Task: estimate the r2SCAN result for an O atom (bonded to 1 Ga and 3 Zn; 3.82 Å from the defect) at an O vacancy (charge +2; the missing O was bonded to 1 Ga and 3 Zn; nearest metals Zn at 2.3 Å, Zn at 2.4 Å, Zn at 2.7 Å, Ga at 3.0 Å and Ga at 3.5 Å) in amorphous Ga-Zn oxide (Ga:Zn = 1:2) (remark: such values missed their lab check; a learned potential made the glass).
Answer: NQCC C_Q for ¹⁷O -2.08 MHz and quadrupole asymmetry parameter η 0.10

Q: What does r²SCAN+rVV10//rev-vdW-DF2 give for CH₃N(CH₃)CH₂CH₂NCH₂* on Al-terminated NiAl(100) (remark: the same calculation in rev-vdW-DF2 missed its lab check on binding energies)?
A: The Gibbs free energy change on adsorption (harmonic) at 200 °C and 10 Pa is -2.08 eV, the Gibbs free energy change on adsorption (harmonic) at 300 °C and 10 Pa is -1.75 eV and the Gibbs free energy change on adsorption (harmonic) at 400 °C and 10 Pa is -1.42 eV.